DFT results

1. C (Fd-3m), uniaxial strain ∥ [111]: +1.2%: HSE calculated band-gap energy 5.34 eV [measured: unstrained C (diamond, Fd-3m): band gap 5.4 eV (298 K)]